DFT results

Zr2Ti2CuAg (space group P4mm) by DFT-PBEsol → atomic volume 17.7 Å^3/atom